Simulation summary

InGaZnO₄ (amorphous, low density, 5.53 g/cm³), Ga atom (bonded to 4 O; 3.75 Å from the defect) at an O vacancy (charge +2; the missing O was bonded to 1 Ga and 2 Zn; nearest metals Zn at 2.3 Å, Ga at 2.3 Å, Ga at 3.0 Å, Zn at 3.2 Å and Ga at 3.8 Å) by HSE06 on r²SCAN geometries (remark: such values missed their lab check; a learned potential made the glass; includes a lasting rearrangement of the glass) => ⁷¹Ga NMR quadrupolar coupling parameter C_Q -13.3 MHz